DFT results

formula & case & theory & remark & atoms-in-molecules (AIM) Bader charge of Co [e] & total net charge on the ligands (Bader) [e] & outward movement of the Co atom [Å] & bond length from the Co atom to its nearest bonded surface atom [Å] & no. of Co-surface bonds left \\
\hline
CoF$_{2}$ (110) surface & top Co atom (originally bonded to 5 F) carrying 2 Cl (the surface has 2 F fewer), surface unit cell of 1.25 nm² & r2SCAN+rVV10 & a structure isn't fully relaxed & 1.42 & -1.23 & 0.10 & 2.02 & 4 \\